DFT results

crystal & system & theory & remark & result \\
\hline
Ni(acac) adsorbed on Al-terminated NiAl(100) & acac: acetylacetonate & rev-vdW-DF2 & - & longest C-O bond length in the adsorbate 1.43 Å \\
Rh(acac)(cod) adsorbed on Rh(211) precovered with 11.2 B per nm² & 1.78 nm² cell, acac: acetylacetonate, cod: 1,5-cyclooctadiene & rev-vdW-DF2 & the surface itself rearranges & longest C-O bond length in the adsorbate 1.49 Å; longest Rh-C bond length in the adsorbate 2.13 Å \\